ωB97M-V//ωB97X-D3(BJ) gives the gas-phase dissociation CF3OCF=CF2⁻ → CF3OCCF2⁻ + F (parent molecule: perfluoro(methyl vinyl ether)) (remark: not checked against measurements) a dissociation energy at 0 K of 2.78 eV.
ωB97M-V//ωB97X-D3(BJ) predicts that the gas-phase dissociation Mg(tBu)Cl⁺ → MgCl⁺ + tBu (remark: not checked against measurements) has a dissociation energy at 0 K of 2.04 eV.
ωB97M-V//ωB97X-D3(BJ) gives the gas-phase dissociation SiH(NEt2)⁻ → SiH + NEt2⁻ (remark: not checked against measurements; more diffuse functions might bind the anion more) a dissociation energy at 0 K of 3.39 eV.
ωB97M-V//ωB97X-D3(BJ) gives gas-phase bond cleavage in SiOF₂⁻ yielding SiF₂ + O⁻ (remark: not checked against measurements) a dissociation energy at 0 K of 5.11 eV.
ωB97M-V//ωB97X-D3(BJ) gives the gas-phase dissociation GaCl2(OiPr)⁻ → GaCl2⁻ + OiPr (remark: not checked against measurements) a dissociation energy at 0 K of 2.10 eV.
ωB97M-V//ωB97X-D3(BJ) predicts that BrF₂⁻(g) → BrF⁻(g) + F(g) (remark: not checked against measurements) has a dissociation energy at 0 K of 3.43 eV.
ωB97M-V//ωB97X-D3(BJ) gives the gas-phase dissociation SOBr⁻ → SO⁻ + Br (remark: not checked against measurements; a ground state's spin is unsure) a dissociation energy at 0 K of 2.63 eV.
ωB97M-V//ωB97X-D3(BJ) gives the gas-phase dissociation W(NMe2)⁻ → W + NMe2⁻ (remark: not checked against measurements; includes a large, rough spin-orbit shift; a ground state's spin is unsure) a dissociation energy at 0 K of 3.55 eV.